phonons at Γ and the response to a field (r2SCAN+rVV10) gives dibismuth tritelluride (P-3m1, no. 164) (temperature: 600, bands: hse06, carriers: holes, doping: 19) a static permittivity, as AMSET was given it of 54.8 and a polar phonon's effective energy of 16 meV.

phonons at Γ and the response to a field (r2SCAN) predicts that chalcopyrite copper gallium ditelluride (temperature: 600, bands: hse06, carriers: electrons, doping: 19) has a static permittivity, as AMSET was given it of 13.5 and a polar phonon's effective energy of 25 meV.

phonons at Γ and the response to a field (r2SCAN+rVV10) predicts that As2Te2Se (P21/c, no. 14) (temperature: 600, bands: hse06, carriers: electrons, doping: 19) has a static permittivity, as AMSET was given it of 15.6 and a polar phonon's effective energy of 14 meV.

phonons at Γ and the response to a field (r2SCAN) predicts that Rb2CdZn2Sn2Sb6 (I-42m, no. 121) (temperature: 600, bands: hse06, carriers: holes, doping: 19) has a static permittivity, as AMSET was given it of 24.6 and a polar phonon's effective energy of 12 meV.

phonons at Γ and the response to a field (r2SCAN+rVV10) predicts that V2O5 (C2/m) has a static permittivity, as AMSET was given it of 17.5 and a polar phonon's effective energy of 94 meV.

phonons at Γ and the response to a field (r2SCAN+rVV10) predicts that Sb2Te3 (P-3m1) (temperature: 300, bands: hse06, carriers: holes, doping: 19) has a static permittivity, as AMSET was given it of 97.1 and a polar phonon's effective energy of 18 meV.

phonons at Γ and the response to a field (r2SCAN+rVV10) gives KAg3Sn4Ge3Si3As12 (P1) a static permittivity, as AMSET was given it of 17.9 and a polar phonon's effective energy of 12 meV.

phonons at Γ and the response to a field (r2SCAN+rVV10) gives Cd2AuGaTe4 (I-42m, no. 121) (temperature: 300, bands: hse06, carriers: electrons, doping: 19) a static permittivity, as AMSET was given it of 14.0 and a polar phonon's effective energy of 16 meV.

phonons at Γ and the response to a field (r2SCAN+rVV10) gives RbGaSb4 (Pnma, no. 62) (temperature: 600, bands: hse06, carriers: electrons, doping: 19) a static permittivity, as AMSET was given it of 12.6 and a polar phonon's effective energy of 13 meV.

phonons at Γ and the response to a field (r2SCAN) gives CuAu3Ga2Al2Te8 (P-4, no. 81) a static permittivity, as AMSET was given it of 15.4 and a polar phonon's effective energy of 13 meV.

phonons at Γ and the response to a field (r2SCAN) gives palladous bromide (Pnnm, no. 58) (temperature: 600, bands: hse06, carriers: electrons, doping: 19) a static permittivity, as AMSET was given it of 6.0 and a polar phonon's effective energy of 8 meV.

phonons at Γ and the response to a field (r2SCAN+rVV10) predicts that MgAs2Te4 (R-3m) (temperature: 300, bands: hse06, carriers: electrons, doping: 19) has a static permittivity, as AMSET was given it of 126.4 and a polar phonon's effective energy of 21 meV.